Computed values

ordered Zr0.25Ti0.75Si2 (No. 8), neutral vacant titanium site (Va_Ti) (site 1 of 2), 24-atom supercell, referenced to the pure elements
functional: DFT (PBEsol)
formation energy E_f: 3.6 eV

Si5C (P-6m2), neutral C vacancy, 36-atom cell, Si-rich
functional: PET-OMat-S (machine-learned potential)
formation energy E_f: 1.0 eV

2H-MoSe2 (P63/mmc), neutral Se vacancy, 24-atom cell, Mo-rich
functional: PBE+D3(BJ)
formation energy E_f: 2.1 eV

TaWMoP3 (Amm2), neutral W-on-Mo antisite, 30-atom cell, from the pure elements
functional: DFT (PBE)
remark: doubtful: it includes the strain energy of another functional's geometry
formation energy E_f: 0.3 eV

CdO (F-43m), neutral Cd vacancy, 32-atom cell, O-rich
functional: SevenNet-0 (machine-learned potential)
formation energy E_f: 2.4 eV

HfSSe (P3m1), neutral Se vacancy, under +1.5% of biaxial strain in the (0001) plane, 27-atom cell, from the pure elements
functional: rev-vdW-DF2
remark: doubtful: it includes the strain energy of another functional's geometry
formation energy E_f: 3.4 eV

Zn3STe2 (No. 156), neutral vacant tellurium site (Va_Te) (site 2 of 4), 36-atom supercell, referenced to the pure elements
functional: PET-OMAD-S+D3(BJ) (machine-learned potential)
formation energy E_f: 2.9 eV

TiSiC2 (R3m), neutral C interstitial, 28-atom cell, from the pure elements
functional: SCAN
remark: doubtful: it includes the strain energy of another functional's geometry
formation energy E_f: 2.1 eV

LaTiGe2 (No. 63), neutral lanthanum-on-titanium antisite defect (La_Ti), 32-atom supercell, referenced to the pure elements
functional: PET-MAD-S 1.6 (machine-learned potential)
formation energy E_f: 1.4 eV

Hf6FeGa2 (No. 189), neutral vacant gallium site (Va_Ga), 27-atom supercell, referenced to the pure elements
functional: DFT-LDA
remark: doubtful: it includes the strain energy of another functional's geometry
formation energy E_f: 3.4 eV

W2MoS6 (Cm), neutral S vacancy (site 5 of 6), 27-atom cell, from the pure elements
functional: PBE+D3(BJ)
formation energy E_f: 3.3 eV

In2AlP2Sb (No. 164), neutral vacant indium site (Va_In), 24-atom supercell, referenced to the pure elements
functional: SCAN
remark: doubtful: it includes the strain energy of another functional's geometry
formation energy E_f: 0.7 eV

TaWMo2Se8 (No. 25), neutral tantalum-on-molybdenum antisite defect (Ta_Mo) (site 2 of 2), 24-atom supercell, referenced to the pure elements
functional: r²SCAN+rVV10
remark: doubtful: it includes the strain energy of another functional's geometry
formation energy E_f: -0.4 eV

MoN (P63/mmc), neutral N vacancy, 32-atom cell, Mo-rich
functional: vdW-DF
remark: doubtful: it includes the strain energy of another functional's geometry
formation energy E_f: 0.2 eV

YAu4Ag (No. 216), neutral yttrium-on-gold antisite defect (Y_Au), 24-atom supercell, referenced to the pure elements
functional: PET-OMAD-S (machine-learned potential)
formation energy E_f: -0.3 eV

zeta-Nb4C3, neutral vacant carbon site (Va_C) (site 2 of 2), 28-atom simulation cell, Nb-rich chemical potentials
functional: r2SCAN meta-GGA
formation energy E_f: -0.4 eV